We ran SevenNet-l3i5 (machine-learned potential) on tetragonal NiNbTa (P4/nmm, tetragonal) and found that its elastic constant C44 is 43.65 GPa, its Poisson's ratio (Hill average) is 0.409, its longitudinal speed of sound in a polycrystal is 4.918 km/s, its transverse speed of sound in a polycrystal is 1.933 km/s and its elastic Debye temperature is 259.6 K.